Computed values

According to HSE06, the (110) surface of CdZnTe2 (Pmc21) (7.7 Å film) has an ionization potential of 5.79 eV. According to LDA, BaBi3 (#12) has a density of states within about 0.4 eV of the Fermi level of 0.326 states/eV per atom.